DFT results

| crystal | method | remark | thermochemical threshold E_th(0 K) [eV] |
|---|---|---|---|
| dissociative electron ionisation of an isolated Cr(C6H6)(CO)2 molecule into Cr(CO)2⁺, neutral C6H6 and 2 outgoing electrons | PBE0-D3(BJ)//ωB97X-D3(BJ) | not checked against measurements; a ground state's spin is unsure | 7.69 |